{"compound": "Ni2PdPt3Si6", "space_group": "Pmm2, #25", "method": "PET-OMat-S (machine-learned potential)", "shear modulus (Hill average) [GPa]": 54.35, "Young's modulus (Hill average) [GPa]": 146.8, "Poisson's ratio (Hill average)": 0.351, "longitudinal speed of sound in a polycrystal [km/s]": 4.906, "transverse speed of sound in a polycrystal [km/s]": 2.352, "elastic Debye temperature [K]": 328.5}
{"compound": "LaSF", "space_group": "P-6m2", "system": "(11-20) surface, 12.3 Å film", "method": "LDA", "electron affinity [eV]": 3.66}